Calculated properties

formula	symmetry	case	method	remark	conduction-band effective mass [m0]
AgInSe2 (silver indium selenide)	P42/m	uniaxial strain ∥ [100]: -1%	PBEsol	-	0.40
Cs2NiBrCl5	I4mm	biaxially strained by +1.2% in the (001) plane	HSE06	-	1.17
C2H8ClN5O	P-1	uniaxial strain ∥ [001]: -4.5%	r2SCAN+D4	doubtful	4.10
Li3NbO4 (lithium orthoniobate)	I-42m	-	PBEsol	-	2.47
In2ScAl2N5	I-4m2	-	r2SCAN+rVV10	-	0.23
C6H14P4O4Te2	P-1	-	r2SCAN+D3(BJ)	-	0.89
C8H6N2O2S4	P-1	at 6 GPa	r2SCAN+D3(BJ)	-	0.45
YBrClI	P-1	-	rVV10	doubtful	1.21
Na2ZnBr4	Cmmm	-	HSE06	-	0.38
Mg3Cd2ZnSe6	P3m1	-	LDA	-	0.12
Sc2In2Al3N7	Cm	uniaxial strain ∥ [010]: -0.8%	PBEsol	-	0.86
PNO	Cc	-	WC	-	1.13
HoLa2O4Cl	P4/mmm	-	HSE06	-	0.59
YAlGeO5	Pbam	under +3.38% shear between [100] and [001]	PBEsol	-	0.45
C9H11ClN2O	P-1	at 1.5 GPa	r2SCAN+D3(BJ)	doubtful: the cell may not be fully relaxed	4.85
PbGe2Br6	C2/m	-	HSE06	-	0.41
CaB2Se4	I4/m	constrained to the CaB2S4 lattice	r2SCAN	-	0.67
GaB2N2As	Fmm2	-	TASK	-	0.36
Cs2Li4MoO6	P-3m1	-	LDA+U	-	1.20
Cd4HgSTe4	R3m	-	HSE06	-	0.08
stannite Cu2CdSiTe4	I-42m	-	HSE06	-	0.12
C6H9N3S2	P21	-	optB88-vdW	-	1.90
CsBiS2	R3m	-	TASK	-	0.31
C14H10N4O4	P-1	uniaxial strain ∥ [100]: -1.6%	LDA	-	3.40